First-principles data

Crystal; Symmetry; Functional; Formation energy [eV/atom]
YHf2F11; Ibam; r2SCAN; -4.19
Mg8RhAu2; C2/m; r2SCAN; -0.40
La2Rh2Zn; Immm; r2SCAN; -0.72
NaTi3S6; R-3; r2SCAN; -1.58